Within r2SCAN, Pt3V (space group P63/mmc) is found to have a rigidity modulus of 76 GPa and a Young's modulus of 208 GPa.
Measurements on InSb (F-43m) find a shear modulus of 23 GPa (isotropic average) and a Young's modulus of 61.9 GPa (zincblende, isotropic polycrystal average). Within r2SCAN, indium monoantimonide (InSb) is found to have a rigidity modulus of 23 GPa and a Young's modulus of 58 GPa.
InMoO3 (space group R3c) was studied in r2SCAN+U, where its rigidity modulus equals 69.4 GPa and its Young's modulus equals 185 GPa.
Within r2SCAN+U, BiNi2ScO6 (space group R3) is found to have a rigidity modulus of 79 GPa and a Young's modulus of 205 GPa.